formula  space group  method  result
RbLa2CuS4  Cmcm  r2SCAN+rVV10  average Bader volume of Rb 27.0 Å³; average Bader volume of La 21.1 Å³; average Bader volume of Cu 14.4 Å³; average Bader volume of S 31.3 Å³
C$_{16}$H$_{14}$Cl$_2$N$_2$O$_2$  P$\bar{1}$, #2  r2SCAN+rVV10  average Bader volume of C 9.6 Å³; average Bader volume of H 5.3 Å³; average Bader volume of O 16.7 Å³; average Bader volume of N 12.0 Å³; average Bader volume of Cl 30.1 Å³
C$_{10}$H$_{10}$Br$_2$Cl$_4$CuN$_2$  C2/c, #15  r2SCAN+rVV10  average Bader volume of N 12.9 Å³; average Bader volume of H 5.1 Å³; average Bader volume of Cu 12.9 Å³; average Bader volume of C 10.6 Å³; average Bader volume of Br 35.5 Å³; average Bader volume of Cl 32.6 Å³
SrPd$_2$Al$_3$  Cmcm, #63  r²SCAN  average Bader volume of Sr 20.1 Å³; average Bader volume of Pd 28.3 Å³; average Bader volume of Al 13.3 Å³
Mn$_4$Nb$_2$O$_9$  P$\bar{3}$c1, #165  r2SCAN+U  average Bader volume of Mn 10.0 Å³; average Bader volume of Nb 9.3 Å³; average Bader volume of O 13.0 Å³
CaEuAu$_2$Bi$_2$  P3m1, #156  r2SCAN+rVV10  average Bader volume of Ca 14.5 Å³; average Bader volume of Eu 20.9 Å³; average Bader volume of Au 29.0 Å³; average Bader volume of Bi 32.2 Å³
C$_{12}$H$_{24}$Br$_2$N$_6$S$_3$Zn  R3, #146  r2SCAN+rVV10  average Bader volume of N 14.7 Å³; average Bader volume of H 5.2 Å³; average Bader volume of Zn 13.1 Å³; average Bader volume of C 10.1 Å³; average Bader volume of S 28.9 Å³; average Bader volume of Br 38.0 Å³
CsLiZrCl$_6$  P$\bar{3}$1c, #163  r2SCAN+rVV10  average Bader volume of Cs 38.7 Å³; average Bader volume of Li 3.6 Å³; average Bader volume of Zr 11.6 Å³; average Bader volume of Cl 33.1 Å³
LaHoPdSe$_3$  P2$_1$/m, #11  r²SCAN  average Bader volume of La 21.8 Å³; average Bader volume of Ho 15.5 Å³; average Bader volume of Pd 19.4 Å³; average Bader volume of Se 29.5 Å³
YNi$_6$Ga$_4$  P$\bar{6}$m2, #187  r²SCAN  average Bader volume of Y 14.8 Å³; average Bader volume of Ni 13.3 Å³; average Bader volume of Ga 13.5 Å³
YScIr$_2$  Fm$\bar{3}$m, #225  r²SCAN  average Bader volume of Y 12.9 Å³; average Bader volume of Sc 10.1 Å³; average Bader volume of Ir 25.1 Å³
Zr$_2$VN$_2$  C2/m, #12  r²SCAN  average Bader volume of Zr 13.3 Å³; average Bader volume of V 14.5 Å³; average Bader volume of N 11.7 Å³
Rb$_6$O(PO$_4$)Cl  F$\bar{4}$3m, #216  r²SCAN  average Bader volume of Rb 29.8 Å³; average Bader volume of P 3.0 Å³; average Bader volume of O 19.3 Å³; average Bader volume of Cl 48.4 Å³
Y4RuZn  C2/c  r²SCAN  average Bader volume of Y 21.6 Å³; average Bader volume of Ru 32.4 Å³; average Bader volume of Zn 38.8 Å³
Sr$_2$YGaS$_5$  Cmc2$_1$, #36  r²SCAN  average Bader volume of Sr 18.8 Å³; average Bader volume of Y 14.3 Å³; average Bader volume of Ga 12.5 Å³; average Bader volume of S 30.4 Å³
Ag2BrF2  Immm  r²SCAN  average Bader volume of Ag 18.1 Å³; average Bader volume of Br 32.7 Å³; average Bader volume of F 14.4 Å³